DFT results

Compound & Symmetry & Functional & Average DOS within approximately ±0.2 eV of the Fermi level [states/eV per atom] & ⟨vF⟩ [10⁵ m/s] & Direction-averaged ωp [eV] & Unscreened plasma energy in the basal plane [eV] & Bare c-axis plasma frequency ωp,c [eV] & Bulk resistivity × MFP, directional mean [10⁻¹⁶ Ω m²] \\
\hline
PbIn & R-3m & PBE & 0.468 & 11.43 & 7.867 & 7.864 & 7.874 & 9.893 \\